First-principles data

Calculations on adsorbed Co(CO)₃(NO) on Si-terminated CoSi₂(111) with rev-vdW-DF2 yield a longest Co–C bond in the adsorbed species of 1.80 Å, a d_C–O of the adsorbed species of 1.15 Å, a d_Co–N of the adsorbed species of 1.65 Å and a d_N–O of the adsorbed species of 1.16 Å.